Computed values

Within r²SCAN-D4//ωB97X-D3(BJ), the gas-phase dissociative electron attachment e⁻ + PGMEA → CH3OCH2CH(CH3)OCO⁻ + CH3 (parent molecule: 1-methoxy-2-propyl acetate) (remark: not checked against measurements) is found to have a minimum energy thermochemically required for the reaction at 0 K of 2.41 eV.